Calculated properties

Compound & Symmetry & System & Functional & Remark & Result \\
\hline
tetragonal FeIr2Mg3 & P4/mmm & - & MACE-MPA-0 (machine-learned potential) & not the ground state & formation energy -0.1 eV atom⁻¹ \\
VTiSiC3 & P3m1 & at 6 GPa & HSE06 hybrid DFT & - & calculated electronic band gap 0.0 eV \\
monoclinic Bi3SbS3Te3 & Pm & -2.4% strain applied along the [010] axis & r2SCAN+D3(BJ) & - & calculated electronic band gap 0.7 eV \\
rhombohedral ordered Cd0.4Hg0.6Te & R3m & -3% (0001) biaxial strain, out-of-plane dimension fixed & SevenNet-l3i5 (machine-learned potential) & without LO-TO splitting & highest-frequency Γ mode without LO–TO splitting 149 cm^-1 \\